Simulation summary

According to rev-vdW-DF2, SnHf2Se6 (P-3m1) has a calculated band gap of 0.41 eV.
At the r2SCAN+rVV10 level, NiSnO3 (R-3) (-2.25% uniaxial strain along [11-20], other dimensions held) shows a calculated band gap of 1.94 eV.
According to DFT (LDA), ordered SnS1.5Se0.5 (Ima2) (-1% biaxial strain in the (001) plane) has a calculated band gap of 0.46 eV.
At the WC level, Pd2Ta (Immm) (-2.25% biaxial strain in the (100) plane) shows a calculated band gap of 0.00 eV.
According to rev-vdW-DF2, Mo5Nb2Ta (I4/mmm) has a calculated band gap of 0.00 eV.
According to HISS, V7Ge (Pm-3) has a calculated band gap of 0.00 eV.
At the DFT-HSE06 level, Ag2Na2Br3I (P4/mmm) shows a calculated band gap of 1.90 eV.
At the DFT-HSE06 level, NaO2Cl (C2/c) shows a calculated band gap of 4.42 eV.
At the r2SCANh level, GaNbO4 (F-43m) (+1.5% uniaxial strain along [110], other dimensions held) shows a calculated band gap of 6.39 eV.
According to DFT-HSE06, In3AlS2Se4 (Cm) (on the lattice of AlGa3S2Se4) has a calculated band gap of 2.26 eV.
At the PBEsol0 level, YHCl2 (P63/mmc) shows a calculated band gap of 5.86 eV.
At the AM05 level, Sn5Ag (Cmmm) shows a calculated band gap of 0.00 eV.